First-principles data

r2SCAN run on orthorhombic InPd2La (space group Pmma) finished: average Bader volume of La = 22.4 Å3, average Bader volume of Pd = 19.9 Å3, average Bader volume of In = 26.4 Å3
r2SCAN+U run on K3FeO3 (space group C2/m) finished: average Bader volume of K = 19.7 Å3, average Bader volume of Fe = 10.4 Å3, average Bader volume of O = 18.5 Å3
r2SCAN run on trigonal Mg5LaP4 (space group P-3m1) finished: average Bader volume of La = 23.4 Å3, average Bader volume of Mg = 6.4 Å3, average Bader volume of P = 38.4 Å3
r2SCAN run on feldspar-type Ga2SrSi2O8 finished: average Bader volume of Sr = 18.2 Å3, average Bader volume of Ga = 9.0 Å3, average Bader volume of Si = 2.8 Å3, average Bader volume of O = 17.6 Å3
r2SCAN run on tetragonal SnPd4La2Ge3 (space group P-4m2) finished: average Bader volume of La = 22.0 Å3, average Bader volume of Pd = 20.7 Å3, average Bader volume of Sn = 20.8 Å3, average Bader volume of Ge = 18.4 Å3
r2SCAN run on VMn (space group Pm-3m) finished: average Bader volume of V = 11.5 Å3, average Bader volume of Mn = 14.8 Å3
r2SCAN run on MgBeSn2P4 (space group I-4) finished: average Bader volume of Mg = 6.5 Å3, average Bader volume of Be = 2.5 Å3, average Bader volume of Sn = 22.1 Å3, average Bader volume of P = 31.3 Å3
r2SCAN+U+rVV10 run on orthorhombic CoCs2I4 (space group Pnma) finished: average Bader volume of Cs = 41.5 Å3, average Bader volume of Co = 15.2 Å3, average Bader volume of I = 54.1 Å3
r2SCAN run on monoclinic ZnRb4H6 (space group Cm) finished: average Bader volume of Rb = 31.1 Å3, average Bader volume of Zn = 16.9 Å3, average Bader volume of H = 17.5 Å3
r2SCAN run on orthorhombic ThLi5P3 (space group Cmcm) finished: average Bader volume of Li = 3.5 Å3, average Bader volume of Th = 23.3 Å3, average Bader volume of P = 36.2 Å3
r2SCAN run on orthorhombic AlCaSi2 (space group Pnma) finished: average Bader volume of Ca = 14.0 Å3, average Bader volume of Al = 10.0 Å3, average Bader volume of Si = 27.2 Å3
r2SCAN run on tetragonal AuPt9Mg2 (space group P4/mmm) finished: average Bader volume of Mg = 4.9 Å3, average Bader volume of Pt = 17.7 Å3, average Bader volume of Au = 15.6 Å3
r2SCAN run on monoclinic Bi4La2O9 (space group C2) finished: average Bader volume of La = 18.1 Å3, average Bader volume of Bi = 21.1 Å3, average Bader volume of O = 14.7 Å3
r2SCAN run on tetragonal PtRhMn2 (space group I4/mmm) finished: average Bader volume of Mn = 10.4 Å3, average Bader volume of Rh = 16.6 Å3, average Bader volume of Pt = 19.3 Å3
r2SCAN+rVV10 run on tetragonal GaIrBa (space group P4/nmm) finished: average Bader volume of Ba = 31.9 Å3, average Bader volume of Ir = 22.6 Å3, average Bader volume of Ga = 23.9 Å3
r2SCAN run on orthorhombic PuPaCa2O8 (space group Cmmm) finished: average Bader volume of Ca = 11.8 Å3, average Bader volume of Pa = 16.9 Å3, average Bader volume of Pu = 13.3 Å3, average Bader volume of O = 15.5 Å3